DFT results

| compound | space group | case | method | remark | work function [eV] | lab value |
|---|---|---|---|---|---|---|
| MoTe2 | - | tellurium-site arsenic in a sheet, 12.5% As doping | GGA-PBEsol | doubtful | 5.10 | - |
| Ba3Al2Si2 (010) | Immm, No. 71 | slab thickness = 7.5 Å | GGA-PBE | - | 1.92 | - |
| NaAu2CdGe2 (100) | Imm2, No. 44 | slab thickness = 4.3 Å | GGA-PBE | - | 3.38 | - |
| Si3C2Ge (11-20) | P3m1, No. 156 | slab thickness = 6.5 Å | GGA-PBEsol | - | 4.59 | - |
| HfZrS2Te2 | Pm, No. 6 | 2D form, N = 2 layers | r²SCAN | - | 4.72 | - |
| MoGeSi (110) | I4mm, No. 107 | slab thickness = 6.9 Å | rev-vdW-DF2 | - | 4.49 | - |
| WIrO4 (010) | Cmmm, No. 65 | slab thickness = 6.8 Å | WC | - | 5.74 | - |
| PdPt2Ni (110) | Pmmm, No. 47 | slab thickness = 8.9 Å | GGA-PBE | - | 5.37 | - |
| PtSe2 | - | selenium-site antimony in a sheet, 12.5% Sb doping | LDA | doubtful | 5.70 | - |
| GeSe2 | - | (110)-oriented film, slab thickness of about 7 Å | HSE | doubtful: this k-mesh is coarse for a metal | 4.93 | - |
| Mo | - | (110)-oriented film, ~9 Å thick, outermost Mo replaced by W | GGA-PBE | - | 4.83 | - |
| AlN | - | neutral nitrogen antisite on the aluminum site in a sheet, 32-atom supercell | LDA | - | 3.18 | - |
| Fe2P-type Pd2Si (10-10) | - | slab thickness = 11.2 Å | r²SCAN | - | 4.76 | Pd2Si (P-62m): work function 5.1 eV (approximate mid-value of reported values) |
| Cu | - | (111)-oriented film, ~10 Å thick, outermost Cu replaced by Ag | GGA-PBE | - | 4.70 | - |
| NbSeTe | P63mc, No. 186 | 2D form, 1L | PBE+rVV10L | doubtful | 5.02 | - |
| RuRh (11-20) | P-6m2, No. 187 | slab thickness = 8.1 Å | GGA-PBEsol | - | 4.64 | - |
| ZrSiC2 (11-20) | P3m1, No. 156 | slab thickness = 4.9 Å | GGA-PBEsol | - | 3.53 | - |
| Cr2SbTe (11-20) | P-6m2, No. 187 | slab thickness = 8.0 Å | r²SCAN | - | 4.56 | - |
| PtZnGa8 (010) | C222, No. 21 | slab thickness = 11.5 Å | GGA-PBE | - | 4.01 | - |
| D022 NbAl3 (100) | - | slab thickness = 3.8 Å | GGA-PBE | - | 4.30 | - |
| body-centered cubic Ta (110) | - | slab thickness = 13.9 Å | GGA-PBEsol | - | 4.83 | work function 4.8 eV (bcc, single crystal, (110) face, thermionic emission) |
| Hf2TiC3 (010) | Immm, No. 71 | slab thickness = 9.0 Å | GGA-PBE | - | 4.11 | - |
| ThB12 (001) | Fm-3m, No. 225 | slab thickness = 3.8 Å | rVV10 | - | 5.02 | - |
| MnCoPdNi (110) | Pmm2, No. 25 | slab thickness = 8.5 Å | WC | - | 4.85 | - |